At the r²SCAN with HSE06 band edges level, interstitial Ag in ZnInGaO4 (R3m) (remark: a lower state may be missing; such peaks were too low in GaN) shows an emission peak if radiative (electron capture at charge +2) of 1.31 eV.